monoclinic KMgAuSe$_2$ in P2/c
functional: DFT-PBEsol
mean electron mass: 0.33 m_e

hexagonal CsCdSb in P6$_3$/mmc
functional: TM
mean electron mass: 0.03 m_e

LiBeP in P4/nmm
functional: mBJ
mean electron mass: 0.35 m_e

rhombohedral Ba$_2$AgP in R-3m
functional: DFT-PBEsol
mean electron mass: 0.28 m_e

triclinic H$_2$GaBr$_5$ in P1
functional: rVV10
mean electron mass: 0.58 m_e

MgTl2O2 in R-3m
functional: OFR2
mean electron mass: 0.34 m_e

rhombohedral AuAgCl$_6$ in R-3
functional: DFT-PBEsol
remark: doubtful
mean electron mass: 0.54 m_e

kesterite MgCu$_2$SnSe$_4$
functional: DFT (r2SCAN)
remark: doubtful: the gap is so narrow that the bands may be inverted
mean electron mass: 0.06 m_e

rhombohedral BaSb$_2$As$_2$O$_{11}$ in R-3m
functional: DFT (r2SCAN)
mean electron mass: 0.37 m_e

LuSc2Ga2N5 in R-3m
functional: DFT-PBEsol
mean electron mass: 0.40 m_e

tetragonal Fr$_2$MgH$_4$ in I4/mmm
functional: DFT (r2SCAN)
mean electron mass: 0.40 m_e

orthorhombic KAuSeS in Pmc2$_1$
functional: DFT-PBEsol
mean electron mass: 0.64 m_e

trigonal Mg$_3$STe$_2$ in P-3m1
functional: WC
mean electron mass: 0.25 m_e

monoclinic MgCdZn$_2$Te$_2$S$_2$ in Cm
functional: DFT-PBEsol
mean electron mass: 0.13 m_e

Ag2AlGaSSe3 in P1
functional: hybrid DFT (HSE06)
mean electron mass: 0.16 m_e

trigonal MgZn$_5$O$_6$ in P31m
functional: DFT-PBEsol
mean electron mass: 0.18 m_e

K2LiInBr2Cl4 in P1
functional: DFT-PBEsol
mean electron mass: 0.87 m_e

rhombohedral SrZn$_2$TeO$_6$ in R-3
functional: DFT-PBEsol
mean electron mass: 0.38 m_e

orthorhombic MgCd$_3$Te$_2$S$_2$ in Fmm2
functional: OFR2
mean electron mass: 0.14 m_e

AgPbInS3 in Cm
functional: HISS+SOC
mean electron mass: 0.57 m_e

orthorhombic BaSrZn$_2$O$_4$ in Pmn2$_1$
functional: DFT (r2SCAN)
mean electron mass: 0.34 m_e

rhombohedral LuSc$_3$O$_6$ in R3
functional: DFT (LDA)
mean electron mass: 1.86 m_e

Li4BaP2 in R-3m
functional: DFT-PBEsol
mean electron mass: 0.42 m_e

monoclinic BaGa$_2$O$_4$ in P2$_1$
functional: r²SCAN+D4
mean electron mass: 0.38 m_e